First-principles data

Mn<sub>4</sub>InCo<sub>7</sub>Si<sub>4</sub> in Immm, No. 71, near pair
functional: r2SCAN meta-GGA
minimum In–In separation: 3.003 Å